First-principles data

1. dimerized Si(100) slab (2×1 reconstruction, one terminal H per dimer atom), band of the bend of SiH bonded to three Si (8 modes per cell) at the reacting site after the step Si-H* + MoOCl4 → Si-MoOCl3* + HCl, 1.2 nm² supercell: rev-vdW-DF2 (remark: the product may have lower forms) intensity-weighted mean harmonic frequency 597 cm⁻¹
2. gaseous V(NtBu)Cl3, name: (tert-butylimido)trichlorovanadium: G0W0@ωB97X-D3(BJ)//ωB97X-D3(BJ) (remark: not checked against measurements) binding energy of occupied level 1, counted from the highest, with levels of like energy grouped 10.5 eV, binding energy of occupied level 2, counted from the highest, with levels of like energy grouped 11.2 eV, binding energy of occupied level 3, counted from the highest, with levels of like energy grouped 12.0 eV, binding energy of occupied level 4, counted from the highest, with levels of like energy grouped 12.1 eV, binding energy of occupied level 5, counted from the highest, with levels of like energy grouped 12.5 eV, binding energy of occupied level 6, counted from the highest, with levels of like energy grouped 12.9 eV
3. MgZnSe2 (space group P-4m2), O on Se's site, an ordered alloy: DD-RSH-CAM (remark: a charge may not be stable) ε(0/2+) − Ev 0.17 eV, Ec − ε(0/2+) 3.58 eV
4. cubic yttrium oxide, Si interstitial (Si_i), in the energetically most favorable arrangement on its migration route: r2SCAN meta-GGA (remark: a rival form or path lies close; not checked against measurements) Ω_rel at q = 0 16.3 Å³
5. amorphous In-Ga-Zn-O (In:Ga:Zn = 5:1:6), Zn atom (bonded to 4 O and 1 H; to 4 O without the defect; 2.23 Å from the defect) at interstitial H (charge -1; as H on metal; nearest metals Zn at 1.7 Å, In at 1.9 Å, Zn at 2.2 Å, Zn at 3.3 Å and In at 3.5 Å): r2SCAN meta-GGA (remark: such values missed their lab check; a learned potential made the glass; usually not the lowest form at this charge) ⁶⁷Zn NMR quadrupolar coupling parameter C_Q 29.4 MHz, EFG asymmetry parameter η 0.56
6. splitting of GeH(SiH3)(OH)-SiH3 (model cluster for SiGe) at its Ge–Si bond by the OH⁻ anion together with the N(CH3)4⁺ cation in aqueous medium, 3 additional explicit water molecules, 1 M preassociated etchant, direct pathway without adduct formation: ωB97M-V/SMD//B3LYP-D4 (remark: this method missed its lab check; the change with temperature is unreliable; ωB97M-V's barriers for Ge and SiGe are far above those from measured etch rates) overall free-energy barrier ΔG‡ (80 °C, largest climb from the reactants or any earlier minimum) 90.9 kJ mol⁻¹, log10 of the Eyring rate constant per bond (s⁻¹) at 80 °C and 1 M preassociated etchant -0.6
7. 1.3×10²¹ cm⁻³ Zn-doped SiC (polytype 4H, P63mc, C-site dopant fraction 2.78%), ordered array of neutral impurities on hexagonal (h) sites, 4 nearest-neighbor Si, pure host's r2SCAN lattice, local symmetry 3m, spin-orbit coupling neglected: r2SCAN meta-GGA (remark: not checked against measurements; another form is close in energy, and other methods may prefer it) calculated lowest in-gap IB mean energy, E − E_VBM 1.22 eV, calculated bottom of the lowest-lying impurity band within the bandgap, relative to the VBM 1.05 eV, calculated top of the lowest impurity-derived gap band above Ev 1.30 eV, occupancy of the lowest-energy impurity band lying in the gap 100 %, share on Zn of the lowest impurity band in the gap 29 %, percentage of the lowest in-gap impurity band on the neighbors of Zn 31 %
8. α-cristobalite SiO2(101) with 4.9 single silanols per nm², band of the skeletal bend at CH bonded to two C and Ru (mixed with the bend of CH bonded to two C and Ru; skeletal bend at Ru bonded to five C and two O; the higher in wavenumber of 2 such; one mode per cell) at the reacting site before the step O-Ru(C5H5)* + H2O → O-Ru(OH)* + CpH (earlier: RuCp2 binds at O-H and loses Cp as CpH), 1.6 nm² cell: GGA-PBEsol (remark: such values missed their lab check in r2SCAN+rVV10) ω_harm 795 cm⁻¹